Simulation summary

We ran DFT-PBEsol on Ge3Sn2SiN8 [Pm] and found that its shortest distance from Ge to its first shell of neighbours is 1.826 Å and its longest distance from Ge to its first shell of neighbours is 1.868 Å.

When ZrGeSiO6 [No. 3] is calculated with DFT-PBE, the shortest distance from Ge to its first shell of neighbours is 1.750 Å and the longest distance from Ge to its first shell of neighbours is 1.751 Å.

When ordered Si0.5Ge0.5 [No. 8] is calculated with DFT-PBE, the shortest distance from Ge to its first shell of neighbours is 2.387 Å and the longest distance from Ge to its first shell of neighbours is 2.508 Å.

We ran DFT-PBE on Ge2Sb2Se2Te3 [No. 8] and found that its shortest distance from Ge to its first shell of neighbours is 2.559 Å and its longest distance from Ge to its first shell of neighbours is 3.477 Å.

When GeSi2O6 [No. 21] ((100) in-plane biaxial strain of +2%, no out-of-plane cell relaxation) is calculated with DFT-PBEsol (remark: doubtful), the shortest distance from Ge to its first shell of neighbours is 1.762 Å and the longest distance from Ge to its first shell of neighbours is 1.762 Å.

When Sn2Ge3Te5 [Cm] is calculated with DFT-PBE, the shortest distance from Ge to its first shell of neighbours is 2.860 Å and the longest distance from Ge to its first shell of neighbours is 3.410 Å.

When Sn2Si3C4Ge [No. 8] ((001) in-plane biaxial strain of +3%, no out-of-plane cell relaxation) is calculated with DFT-r2SCAN (remark: doubtful: the k-mesh, or the interpolation on it, may be too coarse), the shortest distance from Ge to its first shell of neighbours is 2.289 Å and the longest distance from Ge to its first shell of neighbours is 2.392 Å.

We ran DFT-PBEsol on Ge2Sb2Te5 [No. 8] and found that its shortest distance from Ge to its first shell of neighbours is 2.739 Å and its longest distance from Ge to its first shell of neighbours is 3.211 Å.

When ZrGe2SiO8 [No. 5] is calculated with DFT-PBEsol, the shortest distance from Ge to its first shell of neighbours is 1.737 Å and the longest distance from Ge to its first shell of neighbours is 1.751 Å.

We ran DFT-PBEsol on ordered Ge0.125Si0.875 [No. 8] and found that its shortest distance from Ge to its first shell of neighbours is 2.391 Å and its longest distance from Ge to its first shell of neighbours is 2.405 Å.

When Pt3NiGe2Si2 [No. 6] is calculated with DFT-PBE, the shortest distance from Ge to its first shell of neighbours is 2.441 Å and the longest distance from Ge to its first shell of neighbours is 2.867 Å.

We ran DFT-PBEsol on GePb5C5Sn [No. 8] and found that its shortest distance from Ge to its first shell of neighbours is 2.536 Å and its longest distance from Ge to its first shell of neighbours is 2.613 Å.

We ran DFT-PBE on GeSiN2O [No. 4] and found that its shortest distance from Ge to its first shell of neighbours is 1.777 Å and its longest distance from Ge to its first shell of neighbours is 1.852 Å.

We ran DFT-PBE on ordered Sn0.5Ge0.5Te [No. 6] and found that its shortest distance from Ge to its first shell of neighbours is 2.836 Å and its longest distance from Ge to its first shell of neighbours is 2.881 Å.

We ran DFT-PBEsol on CoNi3GeSi3 [Pm] and found that its shortest distance from Ge to its first shell of neighbours is 2.312 Å and its longest distance from Ge to its first shell of neighbours is 2.660 Å.

When Mg2GeSiN4 [No. 7] is calculated with DFT-PBE, the shortest distance from Ge to its first shell of neighbours is 1.856 Å and the longest distance from Ge to its first shell of neighbours is 1.883 Å.